{"compound": "Ag3Ca3Sb2P", "space_group": "P-62m", "method": "r2SCAN", "magnetic moment [μB/atom]": 0.00}
{"compound": "InSeCl (indium selenide chloride)", "space_group": "R3m", "method": "r2SCAN+rVV10", "calculated band gap [eV]": 1.94}
{"compound": "MgF (magnesium monofluoride)", "space_group": "P4/nmm", "method": "r2SCAN", "phonon-limited resistivity at 300 K along the best direction in r2SCAN [μΩ cm]": 8.43, "ratio of the highest to the lowest resistivity by direction in r2SCAN": 57.49, "phonon-limited resistivity at 77 K by Ziman's formula in r2SCAN [μΩ cm]": 2.08, "rise of the phonon-limited resistivity with temperature at 300 K in r2SCAN [% per K]": 0.363, "Drude lifetime of the electrons at 300 K in r2SCAN [fs]": 13.1, "plasma energy in r2SCAN [eV]": 5.45}
{"compound": "fluorite-type strontium bromide", "method": "HSE06", "calculated band gap [eV]": 5.39}
{"compound": "Hg2Zn2TeSe3", "space_group": "C2", "method": "HSE06", "calculated least direct gap [eV]": 0.93}
{"compound": "MgCa5P4", "space_group": "Pm", "method": "r2SCAN+rVV10", "volume [Å³/atom]": 25.4}
{"compound": "GdYP2O8", "space_group": "I-4m2", "method": "r2SCAN", "mean linear thermal expansion at 300 K in the full quasi-harmonic approximation by r2SCAN [10⁻⁶/K]": 4.2, "share of the positive part of the expansion at 300 K that modes with a negative Grüneisen parameter cancel, by r2SCAN [%]": 14, "mismatch between 5 × 10⁻⁶/K and the mean linear thermal expansion from 300 to 1000 K by r2SCAN [10⁻⁶/K]": 0.2}
{"compound": "MgBaGe4", "space_group": "P6/mmm", "method": "r2SCAN, for the best-conducting or the mean polarisation", "energy of the lowest plasmon for the best-conducting or the mean polarisation [eV]": 12.86}